Computed values

MgTiPd2Ga2 (P-3m1) was studied in r2SCAN, where its elastic stiffness C11 equals 225 GPa, its elastic stiffness C12 equals 134 GPa, its elastic stiffness C13 equals 47.9 GPa, its elastic stiffness C33 equals 122 GPa, its elastic stiffness C44 equals 28.4 GPa and its elastic stiffness C14 equals -9.8 GPa.
LaYCo4B4 (P4/mmm) was studied in r2SCAN, where its ε2^inter(3 eV) equals 9.4 and its ε2^inter(5 eV) equals 7.3.